Simulation summary

Ni5GaSe2 (I4/mmm); HSE06 (remark: doubtful: it includes the strain energy of another functional's geometry); E$_{f}$: -0.36 eV/atom
Na3HClF (C2/m); HSE06; average volume per atom: 16.8 A^3/atom
rhombohedral YNi$_{4}$GaAl$_{2}$ (R$\bar{3}$m), (11$\bar{2}$0)-oriented surface, 6.0 Å film; optPBE-vdW (remark: doubtful: it includes the strain energy of another functional's geometry); surface formation energy: 1.56 J/m²
orthorhombic Na$_{5}$Co$_{2}$S$_{4}$Br (Imm2), tellurium substitutional on sulfur (Te$_{\mathrm{S}}$), 1 in 12; PBEsol; net μ$_{spin}$ per cell: 0.000 μB; highest spin magnetic moment among all atomic sites: 1.745 μB
rhombohedral ordered Ga$_{0.5}$Al$_{0.5}$O (R$\bar{3}$m), fluorine substitutional on oxygen (F$_{\mathrm{O}}$), 1 in 14; LDA (remark: doubtful: it includes the strain energy of another functional's geometry); substitution energy E$_{sub}$: 0.16 eV
hexagonal CaAu$_{2}$Al (P6$_{3}$/mmc), hafnium substitutional on calcium (Hf$_{\mathrm{Ca}}$), 1 in 8; SCAN; density of states N(E) averaged over approximately E$_{F}$ ± 0.4 eV: 0.352 states/eV per atom
Rb2AgCl7 (C2/m); PET-MAD-S 1.6 (machine-learned potential) (remark: without LO-TO splitting); ω$_{max}$(Γ): 365 cm^-1
PtPdNi3 (C2/m); LDA (VWN); density of states N(E) averaged over approximately E$_{F}$ ± 0.4 eV: 1.569 states/eV per atom; spin polarisation in the vicinity of the Fermi level: -49.98 %; highest spin magnetic moment among all atomic sites: 0.784 μB
Mo2VO6 (P42/mnm), (001) surface, 12.5 Å film; BEEF-vdW (remark: doubtful: the cell's symmetry or starting geometry may have kept it from a lower structure); electron work function: 4.79 eV
NbMo7 (R-3m), neutral Nb vacancy, 32-atom cell; r²SCAN+SOC; density of states N(E) averaged over approximately E$_{F}$ ± 0.4 eV: 0.569 states/eV per atom
Hf2S2TeSe (Imm2); MS1 (remark: doubtful: it includes the strain energy of another functional's geometry); E$_{f}$: -1.33 eV/atom
triclinic Zr$_{2}$Ti$_{4}$MoN$_{7}$ (P$\bar{1}$), neutral missing nitrogen atom (V$_{\mathrm{N}}$) (next to 1 Mo, 4 Ti and 1 Zr), 42-atom cell, from the pure elements; LDA (remark: doubtful: it includes the strain energy of another functional's geometry); defect formation energy: 3.33 eV